Calculated properties

| crystal | symmetry | system | functional | result |
|---|---|---|---|---|
| monoclinic sodium iron oxide Na3FeO3 | P21/c | - | PBE+U | maximum site-projected spin moment 4.130 μ_B |
| rhombohedral ZrTaCSi | R3m | - | SevenNet-0 (machine-learned potential) | C44 88.05 GPa; ν_VRH 0.323; longitudinal sound velocity v_l (polycrystalline) 5.474 km/s; isotropic aggregate V_S 2.799 km/s; θ_D from elastic constants 377.6 K |
| trigonal HfSiC2 | P3m1 | P3m1 atomic arrangement with 12% mixed pairs | GGA-PBEsol | density 7.398 g/cm3; avg. NN distance r_NN 1.984 Å; unit-cell parameter a 3.298 Å; length of lattice vector c 21.99 Å |
| orthorhombic Ni2Ge | - | - | GGA-PBE | first-shell Ge bond distance (max.) 2.818 Å |